| Crystal | Case | Theory | Remark | Result |
|---|---|---|---|---|
| amorphous SiO2 with 4.1 OH per nm² | C atom (in C3H7Cl2Si; bonded to 2 H, C and Si) of the adsorbed product of the step O-H* + Si(nPr)Cl3 → O-Si(nPr)Cl2* + HCl, coverage 0.69 per nm² | r2SCAN ΔSCF on r2SCAN+rVV10 geometries | not checked against measurements; one small patch, and a learned potential made the glass; the surface is metastable, as it has a lower form; the product may have lower forms | core-level C 1s binding-energy shift (relative to C bonded to 2 H, C and Si in gaseous Si(nPr)Cl3) -0.53 eV; initial-state part of the C 1s shift (relative to C bonded to 2 H, C and Si in gaseous Si(nPr)Cl3) 0.02 eV; final-state (screening) part of the C 1s shift (relative to C bonded to 2 H, C and Si in gaseous Si(nPr)Cl3) -0.55 eV |
| HfO₂(-111) (monoclinic, hydroxylated, 2.3 terminal OH nm⁻² + 2.3 bridging OH nm⁻²) | C atom (in C8H20HfN2; bonded to 3 H and C; one of 4 alike) of the adsorbed product of the step O-H* + O-Hf(NEt2)3* → (O)2Hf(NEt2)2* + HNEt2 (earlier: Hf(NEt2)4 binds at O-H and loses NEt2 as HNEt2), coverage 0.76 per nm² | HSE06 ΔSCF on r2SCAN+rVV10 geometries | not checked against measurements; the product may have lower forms | core-level C 1s binding-energy shift (relative to C bonded to 3 H and C in gaseous Hf(NEt2)4) -0.18 eV |
| bare Ru(0001) slab | C atom (in C12H10Mo; bonded to H and 2 C, and to 2 Ru of the surface) of reacted Mo(C6H6)2 (split into C12H10Mo (on Ru) and 2 × H (on Ru)), coverage 0.99 per nm² | RPBE ΔSCF on r2SCAN+rVV10 geometries | not checked against measurements; other products may be lower | core-level C 1s binding-energy shift (relative to C bonded to H, 2 C and Mo in gaseous Mo(C6H6)2, after adding the adsorbate-free surface's work function) -0.26 eV |
| pristine am-InGaZnO₄ surface | C atom (bonded to 2 C and N) of intact adsorbed aniline, coverage 0.86 per nm² | HSE06 ΔSCF on r2SCAN+rVV10 geometries | not checked against measurements; one small patch, and a learned potential made the glass | core-level C 1s binding-energy shift (relative to C bonded to N and 2 C in gaseous aniline) 0.83 eV |
| bare W(110) | C atom (bonded to O, and to 4 W of the surface) of intact adsorbed CO, coverage 0.88 per nm² | PBEsol ΔSCF on r2SCAN+rVV10 geometries | not checked against measurements | core-level C 1s binding-energy shift (relative to C bonded to O in gaseous CO, after adding the adsorbate-free surface's work function) -6.57 eV |
| Al₂O₃(1-102) (α phase, hydroxylated, terminal OH: 4.1 nm⁻², bridging OH: 4.1 nm⁻²) | C atom (in C3H9Si; bonded to 3 H and Si; one of 3 alike) of the adsorbed product of the step O-H* + SiMe3(NMe2) → O-SiMe3* + HNMe2, coverage 0.82 per nm² | r2SCAN ΔSCF on r2SCAN+rVV10 geometries | not checked against measurements; the product may have lower forms | core-level C 1s binding-energy shift (relative to C bonded to 3 H and Si in gaseous SiMe3(NMe2)) -0.98 eV; initial-state part of the C 1s shift (relative to C bonded to 3 H and Si in gaseous SiMe3(NMe2)) -0.23 eV; final-state (screening) part of the C 1s shift (relative to C bonded to 3 H and Si in gaseous SiMe3(NMe2)) -0.75 eV |
| bare TiSi₂ (001) substrate (C54 phase) | C atom (in C3H9Si; bonded to 3 H and Si, and to Ti of the surface) of reacted SiHMe3 (split into C3H9Si (on Si and Ti) and H (on Si and Ti)), coverage 0.64 per nm² | r2SCAN ΔSCF on r2SCAN+rVV10 geometries | not checked against measurements; the thin slab distorts; the surface is metastable, as it has a lower form; other products may be lower | core-level C 1s binding-energy shift (relative to C bonded to 3 H and Si in gaseous SiHMe3, after adding the adsorbate-free surface's work function) -1.54 eV; initial-state part of the C 1s shift (relative to C bonded to 3 H and Si in gaseous SiHMe3, after adding the adsorbate-free surface's work function) 1.05 eV; final-state (screening) part of the C 1s shift (relative to C bonded to 3 H and Si in gaseous SiHMe3, after adding the adsorbate-free surface's work function) -2.59 eV |
| NH₂/NH-terminated β-Si₃N₄(0001) with 6.0 NH₂ nm⁻² and 6.0 NH nm⁻² | C atom (in CH5AlN; bonded to 3 H and Al) of the adsorbed product of the step N-AlMe2* + NH3 → N-AlMe(NH2)* + CH4 (earlier: AlMe3 monomer binds at N-H and loses Me as CH4), coverage 0.67 per nm² | r2SCAN ΔSCF on r2SCAN+rVV10 geometries | not checked against measurements; the product may have lower forms | core-level C 1s binding-energy shift (relative to C bonded to 3 H and Al in gaseous AlMe3) -2.07 eV; initial-state part of the C 1s shift (relative to C bonded to 3 H and Al in gaseous AlMe3) -0.96 eV; final-state (screening) part of the C 1s shift (relative to C bonded to 3 H and Al in gaseous AlMe3) -1.11 eV |
| clean Si(100)-p(2×2) with buckled dimers | C atom (bonded to 3 H and C; one of 2 alike) of intact adsorbed acetone, coverage 0.85 per nm² | HSE06 ΔSCF on r2SCAN+rVV10 geometries | not checked against measurements | core-level C 1s binding-energy shift (relative to C bonded to 3 H and C in gaseous acetone) -1.72 eV |
| bare (100) face of TiN | C atom (bonded to 3 H and N; one of 6 alike) of intact adsorbed ZrCp(NMe2)3, coverage 0.86 per nm² | RPBE ΔSCF on r2SCAN+rVV10 geometries | not checked against measurements | core-level C 1s binding-energy shift (relative to C bonded to 3 H and N in gaseous ZrCp(NMe2)3, after adding the adsorbate-free surface's work function) -2.07 eV |
| 4H-SiC(0001) surface functionalized with one OH at each top-layer Si site | C atom (bonded to 2 H, C and Al; one of 3 alike) of intact adsorbed AlEt3, coverage 1.02 per nm² | HSE06 ΔSCF on r2SCAN+rVV10 geometries | not checked against measurements; an idealized termination | core-level C 1s binding-energy shift (relative to C bonded to 2 H, C and Al in gaseous AlEt3) -1.78 eV |
| bare Rh(111) slab | C atom (bonded to H and 2 C, and to Rh of the surface) of intact adsorbed hexafluoroacetylacetone (enol), coverage 1.01 per nm² | PBEsol ΔSCF on r2SCAN+rVV10 geometries | not checked against measurements | core-level C 1s binding-energy shift (relative to C bonded to H and 2 C in gaseous Hhfac, after adding the adsorbate-free surface's work function) -2.06 eV |
| OH-terminated anatase TiO₂(001) (4.7 terminal OH nm⁻²) | C atom (in C2H6In; bonded to 3 H and In; one of 2 alike) of the adsorbed product of the step O-H* + InMe3 → O-InMe2* + CH4, coverage 0.78 per nm² | r2SCAN ΔSCF on r2SCAN+rVV10 geometries | not checked against measurements; the real surface's full reconstruction is left out; the product may have lower forms | core-level C 1s binding-energy shift (relative to C bonded to 3 H and In in gaseous InMe3) -0.52 eV; initial-state part of the C 1s shift (relative to C bonded to 3 H and In in gaseous InMe3) 0.57 eV; final-state (screening) part of the C 1s shift (relative to C bonded to 3 H and In in gaseous InMe3) -1.09 eV |
| Mo(110) surface with a 1/2 ML (2×1) oxygen overlayer in threefold sites | C atom (bonded to 2 H and 2 C; 1.9 Å above the adsorbate-free surface's top heavy atom) of intact adsorbed 3-hexyne, coverage 0.89 per nm² | RPBE ΔSCF on r2SCAN+rVV10 geometries | not checked against measurements; a bond of the surface opens | core-level C 1s binding-energy shift (relative to C bonded to 2 H and 2 C in gaseous hexyne, after adding the adsorbate-free surface's work function) -1.89 eV |
| bare monoclinic ZrO2(-111) | C atom (in C4F4; bonded to 2 C and F) of reacted hexafluorobutadiene (split into C4F4 (on O and Zr) and 2 × F (on Zr)), coverage 0.75 per nm² | PBEsol ΔSCF on r2SCAN+rVV10 geometries | not checked against measurements; other products may be lower | core-level C 1s binding-energy shift (relative to C bonded to 2 C and F in gaseous C4F6) -1.72 eV |
| bare (10-10) face of GaN | C atom (in CH3; bonded to 3 H, and to Ga of the surface) of reacted SiMe3Cl (split into C2H6ClSi (on Ga and N) and CH3 (on Ga)), coverage 1.01 per nm² | PBEsol ΔSCF on r2SCAN+rVV10 geometries | not checked against measurements; other products may be lower | core-level C 1s binding-energy shift (relative to C bonded to 3 H and Si in gaseous SiMe3Cl) -1.62 eV |
| SiO₂ on (11-20) 4H-SiC | C atom (bonded to 4 Si at 1.75 to 1.93 Å; 1.7 Å from the defect's centre; 2.3 Å into the 4H-SiC from the interface) at a Si dangling bond (backed by three C) (charge +1; 1.1 Å into the 4H-SiC from the interface) in a stack | PBEsol ΔSCF on HSE06 geometries | atoms' shifts narrowly missed their lab check; one small model of the interface | core-level C 1s binding-energy shift (relative to the mean line inside the 4H-SiC without the defect) 0.88 eV; initial-state part of the C 1s shift (relative to the mean line inside the 4H-SiC without the defect) 0.83 eV; final-state (screening) part of the C 1s shift (relative to the mean line inside the 4H-SiC without the defect) 0.05 eV |
| Si-terminated bare CoSi₂(111) surface (outermost trilayer Si-Co-Si) | C atom (in C2H6ClSi; bonded to 3 H and Si; one of 2 alike) of reacted SiMe2Cl2 (split into C2H6ClSi (on Co) and Cl (on Co and Si)), coverage 0.91 per nm² | RPBE ΔSCF on r2SCAN+rVV10 geometries | not checked against measurements; other products may be lower | core-level C 1s binding-energy shift (relative to C bonded to 3 H and Si in gaseous SiMe2Cl2, after adding the adsorbate-free surface's work function) -2.26 eV |
| AlN (aluminum nitride) | C atom occupying a N lattice site neighboring a N vacancy, charge +2, atom: C with 4 Al at 1.85 to 1.94 Å, part of the defect | PBEsol ΔSCF on r2SCAN geometries | such values missed their lab check | core-level C 1s binding-energy shift (relative to C on N's site at charge -1) 1.89 eV |